Computed values

r²SCAN run on (0001) Mn5Si3-type Zr5Si3 surface finished: work function Φ = 3.2 eV
r2SCAN, with independent particles run on GdIr2Ga2 (space group P4/nmm) finished: film extinction coefficient at 193 nm = 1.74, optical constant n of the film at a wavelength of 193 nm = 1.77, absorber thickness for OD = 3 at λ = 193 nm = 62 nm
phonons alone in r2SCAN, at 300 K run on SrAl3Si (space group I4mm) finished: electron λ_mfp (300 K, r2SCAN, any SOC correction applied) = 8.0 nm, phonon-limited electrical resistivity at room temperature = 20.87 uOhm cm
r2SCAN+D4 run on CdS2O3·2H2O (space group P21/c) finished: shear modulus = 13 GPa, elastic modulus = 35 GPa
r2SCAN+rVV10 run on orthorhombic-I ZrO2 (space group Pbca) finished: enthalpy of formation = -3.8 eV per atom; vs expt.: ZrO2 (monoclinic, P21/c): formation enthalpy -263.1 kcal/mol (298 K)
r²SCAN run on Sc2HfN3 (space group Immm) finished: width of the transparency window above the lowest plasmon = 0.75 eV, hyperbolic bandwidth = 0.00 eV, C* value in CIELAB colour space = 70, CIELAB lightness = 46, CIE a* = 70, b* = 3
the Boltzmann equation for a metal (on r2SCAN's electron-phonon coupling, with PBEsol's spin-orbit correction) run on rock-salt YSb (space group Fm-3m) finished: electron λ_mfp (300 K, r2SCAN, any SOC correction applied) = 28.1 nm, phonon contribution to the electrical resistivity at room temperature at the r2SCAN level, with any spin-orbit coupling (SOC) correction included = 27.79 uOhm cm, electrical resistivity of a square nanowire 8 nm wide at room temperature (r2SCAN, with any SOC correction) = 104.6 uOhm cm, Drude relaxation time at room temperature (r2SCAN, with any spin-orbit correction) = 41.8 fs, maximum-to-minimum directional resistivity ratio from r2SCAN with any spin-orbit coupling correction = 1.00, r2SCAN electron-phonon resistivity at room temperature in the lowest-resistivity direction, including any SOC correction = 27.79 uOhm cm
r²SCAN run on MgPd5Te (space group P4/mmm) finished: magnetic moment per atom = 0.0 μB/atom
an independent-particle absorption spectrum (r2SCAN+rVV10, shifted to HSE06's gap) run on Ag2CdSnTe3S (space group Cm) finished: computed absorption onset offset E_onset − E_g = 0.05 eV, Δn at 589 nm = 0.772, RI at 589 nm = 3.14
a fit to the RPA's screening (on r2SCAN's bands) run on Er3ScS6 (space group P21/m) finished: range-separation parameter μ = 1.30 Å⁻¹
r2SCAN+U+rVV10 run on Cu3(OH)2F4 (space group P21/c) finished: theoretical density = 4.62 g/cc, energy above the convex hull of competing phases = -3 meV atom⁻¹
an optimally tuned hybrid with spin-orbit coupling run on ordered CuIn0.5Al0.5S2 (space group I-4) finished: computed bandgap = 2.3 eV